{"formula": "HgZn2S3", "sg": "#4", "xc": "DFT-LDA", "harmonic mean of the directional hole effective masses [m₀]": 0.259}
{"formula": "TaW3S7Se", "sg": "#6", "case": "neutral interstitial copper atom, 24-atom cell, chemical potentials of the pure elements", "xc": "BEEF-vdW", "remark": "doubtful: it includes the strain energy of another functional's geometry", "E_f [eV]": 0.34}
{"formula": "SrV3O8 (100) surface", "sg": "#12", "case": "12.9 Å thin film", "xc": "HSE06 hybrid DFT", "theoretical electronic band gap [eV]": 2.15}
{"formula": "IrPdCuGa", "sg": "#216", "xc": "HSEsol", "density of states within about 0.4 eV of the Fermi energy [states/eV per atom]": 0.250}
{"formula": "Cu3AgBr2Cl6", "sg": "Cm", "xc": "optB88-vdW", "remark": "doubtful: it includes the strain energy of another functional's geometry", "formation enthalpy [eV/atom]": -0.65}
{"formula": "Pt5SSe4Te5", "sg": "#156", "xc": "rVV10", "density of states within about 0.4 eV of the Fermi energy [states/eV per atom]": 0.408}
{"formula": "Ti6ZnAs2", "sg": "P-62m", "case": "(10-10) surface, 17.8 Å film", "xc": "MACE-MPA-0 (machine-learned potential)", "E_surf [J m-2]": 1.55}
{"formula": "IrNi3 (110) surface", "sg": "#123", "case": "11.0 Å thin film", "xc": "r²SCAN+rVV10", "theoretical electronic band gap [eV]": 0.00}
{"formula": "HfTa5Mo6", "sg": "#71", "case": "neutral interstitial oxygen atom, 24-atom cell, chemical potentials of the pure elements", "xc": "HSE06 hybrid DFT", "remark": "doubtful: it includes the strain energy of another functional's geometry", "E_f [eV]": -3.26}
{"formula": "LaV2Si2C", "sg": "#123", "case": "neutral silicon interstitial, 24-atom supercell", "xc": "MS1", "density of states within about 0.4 eV of the Fermi energy [states/eV per atom]": 0.547}
{"formula": "Sc2Co3Pt", "sg": "#166", "xc": "TASK", "density of states within about 0.4 eV of the Fermi energy [states/eV per atom]": 0.643, "spin polarization near the Fermi level [%]": -44.91, "max. atomic spin moment ms [Bohr magnetons]": 1.626}
{"formula": "Hf2CuGe", "case": "(010) slab, approximately 8 Å thick, indexed in the ordered unit cell, with Au on the outermost Cu sites", "xc": "mBEEF", "density of states within about 0.2 eV of the Fermi energy [states/eV per atom]": 0.749}
{"formula": "TaNbMo10", "sg": "C2/m", "xc": "SOGGA", "formation enthalpy [eV/atom]": -0.07}
{"formula": "Cs2ZnSbH", "sg": "#11", "xc": "PET-OMat-S (machine-learned potential)", "Debye temperature (elastic) [K]": 123.3}
{"formula": "BaFe2Al9", "sg": "P6/mmm", "case": "neutral Al vacancy (10-fold site), 24-atom cell, from the pure elements", "xc": "DFT-LDA", "remark": "doubtful: it includes the strain energy of another functional's geometry", "E_f [eV]": 2.18}
{"formula": "ordered In0.5Ga0.5As", "sg": "#121", "case": "neutral vacant arsenic site (next to 1 Ga and 3 In), 32-atom supercell", "xc": "r2SCAN meta-GGA", "average outward relaxation of the first-neighbor shell around the defect [angstrom]": -0.191, "maximum change in position of a host atom [angstrom]": 0.709}
{"formula": "Au5Cu4Ge", "sg": "P4/mmm", "case": "(101) surface, 12.2 Å film", "xc": "SOGGA", "electron work function [eV]": 4.65}
{"formula": "HfTaAu (100) surface", "sg": "#129", "case": "5.1 Å thin film", "xc": "mBEEF", "density of states within about 0.2 eV of the Fermi energy [states/eV per atom]": 1.037}
{"formula": "CoPTe", "sg": "Pmn21", "xc": "DFT (PBEsol)", "mean atomic volume [Å³/atom]": 16.5}
{"formula": "Pb2AlNbO6", "sg": "#225", "xc": "AM05", "theoretical width of the largest electronic gap close to EF [eV]": 2.546, "theoretical electronic gap between occupied and empty levels [eV]": 2.546}
{"formula": "Na5CuO2S", "sg": "#123", "xc": "DFT (PBEsol)", "theoretical width of the largest electronic gap close to EF [eV]": 1.504, "theoretical electronic gap between occupied and empty levels [eV]": 1.504}
{"formula": "TaPd2 (010) surface", "sg": "#71", "case": "5.8 Å thin film", "xc": "r²SCAN+SOC", "density of states within about 0.2 eV of the Fermi energy [states/eV per atom]": 0.944}
{"formula": "indium sulfide", "sg": "#55", "experiment": "In2S3 (β, I41/amd): band gap = 2.0 eV", "xc": "HISS", "theoretical electronic band gap [eV]": 2.53}
{"formula": "ordered Cd0.6Zn0.4Te", "sg": "#119", "xc": "rev-vdW-DF2", "average electron effective mass [m₀]": 0.06}
{"formula": "HfCrCo", "sg": "#38", "case": "neutral vacant chromium site (next to 2 Co, 4 Cr and 6 Hf), 36-atom supercell", "xc": "HSE06 hybrid DFT", "density of states within about 0.4 eV of the Fermi energy [states/eV per atom]": 0.605}
{"formula": "Nb2IrSi2", "sg": "#127", "xc": "HSE06 hybrid DFT", "theoretical electronic band gap [eV]": 0.00}
{"formula": "MgHg2Te3", "sg": "Imm2", "case": "Be substituting for Mg, 1 in 5", "xc": "DFT (PBEsol)", "substitution energy E_sub [eV]": 1.11}
{"formula": "CaPd2PAs", "sg": "#107", "case": "bismuth at the arsenic position, 1 out of 9", "xc": "DFT (PBEsol)", "density of states within about 0.4 eV of the Fermi energy [states/eV per atom]": 0.396}
{"formula": "Pd2PtSn2 (100) surface", "sg": "#36", "case": "6.5 Å thin film", "xc": "DFT (PBEsol)", "electron work function [eV]": 4.59}
{"formula": "Ba2Pt4NiGe3", "sg": "#115", "case": "neutral vacant platinum site (site 2 of 3), 30-atom cell, chemical potentials of the pure elements", "xc": "vdW-DF3-opt2", "remark": "doubtful: it includes the strain energy of another functional's geometry", "E_f [eV]": 1.16}
{"formula": "VPd2Ag", "sg": "#123", "xc": "DFT (PBEsol)", "softest optical mode frequency at q = 0 (negative if unstable) [1/cm]": 100.5}
{"formula": "TiAl5 (010) surface", "sg": "#12", "case": "4.3 Å thin film", "xc": "r2SCAN meta-GGA", "density of states within about 0.2 eV of the Fermi energy [states/eV per atom]": 0.403}